Simulation summary

r2SCAN meta-GGA run on La3Fe2N3P2 (100) surface (I4/mmm), d_slab = 3.8 Å finished: total magnetic moment per atom = 0.47 μB/atom
HSE06 hybrid DFT run on Co2ZnAl3 (101) surface (P4/mmm), d_slab = 10.9 Å finished: total magnetic moment per atom = 0.33 μB/atom
r2SCAN meta-GGA run on RhNiCu2 (11-20) surface (R-3m), d_slab = 7.7 Å finished: total magnetic moment per atom = 0.23 μB/atom
HSE06 hybrid DFT run on Mn2ZnGa (110) surface (Fm-3m), d_slab = 6.2 Å finished: total magnetic moment per atom = 2.13 μB/atom
HSE12s run on VSe5 (Cmcm) finished: total magnetic moment per atom = 0.17 μB/atom
HISS run on NiF3 (11-20) surface (R-3), d_slab = 4.8 Å finished: total magnetic moment per atom = 0.25 μB/atom
HSE06 hybrid DFT run on MnNi2Ga3 (P4/mmm) finished: total magnetic moment per atom = 0.57 μB/atom
r2SCAN meta-GGA run on CsCo2S2 (101) surface (I4/mmm), d_slab = 10.7 Å finished: total magnetic moment per atom = 1.00 μB/atom
r2SCAN meta-GGA run on BaSrRu2O6 (100) surface (I-42m), d_slab = 5.6 Å finished: total magnetic moment per atom = 0.40 μB/atom
r2SCAN meta-GGA run on CrSnO4 (100) surface (I-4m2), d_slab = 7.6 Å finished: total magnetic moment per atom = 0.33 μB/atom
DFT (PBEsol) run on Ta2NbCo9 (0001) surface (R-3m), d_slab = 18.5 Å finished: total magnetic moment per atom = 0.25 μB/atom
DFT-LDA run on USiS (P4/nmm) finished: total magnetic moment per atom = 0.53 μB/atom
mBEEF run on Cr3Fe2Al6 (Immm) finished: total magnetic moment per atom = 0.96 μB/atom
rVV10 run on VSe2 (Cmce) finished: total magnetic moment per atom = 0.31 μB/atom
DFT-LDA run on Co2Cu5 (Immm) finished: total magnetic moment per atom = 0.42 μB/atom
r2SCAN meta-GGA run on Zr2VTe4 (C2/m) finished: total magnetic moment per atom = 0.28 μB/atom
r²SCAN+rVV10 run on ZrRuFeSn (110) surface (F-43m), d_slab = 8.9 Å finished: total magnetic moment per atom = 0.56 μB/atom
rVV10 run on MnCoSe2 (P-4m2), ultrathin sheet, 3-layer (remark: doubtful) finished: total magnetic moment per atom = 0.34 μB/atom
r2SCAN meta-GGA run on Nb2Fe (I4/mmm) finished: total magnetic moment per atom = 0.28 μB/atom
HSE06 hybrid DFT run on Co2PtNi2Al5, (101) slab, thickness: approx. 8 Å, indexing: ordered cell finished: total magnetic moment per atom = 0.38 μB/atom
rVV10 run on NpOI (P4/nmm), ultrathin sheet, 1-layer slab finished: total magnetic moment per atom = 1.33 μB/atom
HSE06 hybrid DFT run on MoCo2Al (Fm-3m), (110) surface, 10.3 Å film finished: total magnetic moment per atom = 0.73 μB/atom
HSE06 hybrid DFT run on MnGaB (110) surface (Cmmm), d_slab = 11.1 Å finished: total magnetic moment per atom = 0.88 μB/atom
DFT (PBEsol) run on VMnFeGa (110) surface (F-43m), d_slab = 8.0 Å (remark: doubtful) finished: total magnetic moment per atom = 0.50 μB/atom
r2SCAN meta-GGA run on FeCo5Ga4 (110) surface (P4/mmm), d_slab = 6.0 Å finished: total magnetic moment per atom = 0.91 μB/atom
BEEF-vdW run on Fe8Ga (I4/mmm) finished: total magnetic moment per atom = 2.11 μB/atom
TM run on V2MnPd6 (C2/m), (100) surface, 8.1 Å film finished: total magnetic moment per atom = 0.88 μB/atom
r2SCAN meta-GGA run on Sc2MnGe2 (100) surface (P4/mbm), d_slab = 9.8 Å (remark: not the ground state) finished: total magnetic moment per atom = 0.82 μB/atom
r2SCAN meta-GGA run on Sr4TiCoO8 (Cmmm) finished: total magnetic moment per atom = 0.07 μB/atom
HSE06 hybrid DFT run on MnFe3Se4F4 (P3m1) finished: total magnetic moment per atom = 1.42 μB/atom
DFT (PBEsol) run on MgFe6Ge6 (P6/mmm), (10-11) surface, 11.3 Å film finished: total magnetic moment per atom = 0.70 μB/atom
r2SCAN meta-GGA run on Ti6IrCo (I4/mmm) finished: total magnetic moment per atom = 0.15 μB/atom